{"formula": "cubic KCaHgSb", "sg": "P-43m", "xc": "PET-OMat-S+D3(BJ) (machine-learned potential)", "bulk modulus [GPa]": 27}
{"formula": "trigonal Ca2CdO3", "sg": "P-3m1", "xc": "DFT (PBEsol)", "bulk modulus [GPa]": 124}
{"formula": "Hf2S2SeTe", "sg": "Cm", "case": "Cm order with 50% unlike pairs", "xc": "rVV10", "bulk modulus [GPa]": 35}
{"formula": "cubic IrRe3", "sg": "Pm-3m", "xc": "SOGGA", "bulk modulus [GPa]": 417}
{"formula": "hexagonal YPdCd", "sg": "P-62m", "xc": "PET-MAD-S 1.6 (machine-learned potential)", "bulk modulus [GPa]": 78}
{"formula": "rhombohedral Sn2SSe", "sg": "R3m", "case": "keeping the Ge2SSe lattice", "xc": "rVV10", "bulk modulus [GPa]": 49}
{"formula": "tetragonal SrAuO2", "sg": "P4/mmm", "xc": "DFT (PBEsol)", "bulk modulus [GPa]": 112}
{"formula": "cubic NbMo", "sg": "Pm-3m", "xc": "DFT (LDA)", "bulk modulus [GPa]": 243}
{"formula": "Mg2Pd", "sg": "Fm-3m", "xc": "DFT (r2SCAN)", "bulk modulus [GPa]": 62}
{"formula": "Sr2CdO2I2", "sg": "C2/m", "case": "on the lattice of Sr2ZnO2I2", "xc": "DFT (PBEsol)", "bulk modulus [GPa]": 44}
{"formula": "YCoAl2", "sg": "Cmcm", "xc": "DFT (PBEsol)", "bulk modulus [GPa]": 96}
{"formula": "rhombohedral Cu3NbSeTe3", "sg": "R3m", "xc": "DFT (r2SCAN)", "bulk modulus [GPa]": 35}
{"formula": "orthorhombic BaPd3Ge", "sg": "Imma", "xc": "PET-OMat-S (machine-learned potential)", "bulk modulus [GPa]": 75}
{"formula": "tetragonal Cs2Sr2PAs", "sg": "P4mm", "xc": "MACE-MPA-0 (machine-learned potential)", "bulk modulus [GPa]": 17}
{"formula": "monoclinic BaSrCdLaTe4", "sg": "P2/m", "xc": "DFT (PBEsol)", "bulk modulus [GPa]": 38}
{"formula": "Ca4SiGe3", "sg": "Cm", "case": "on the lattice of Sr4SiGe3", "xc": "DFT (PBEsol)", "bulk modulus [GPa]": 24}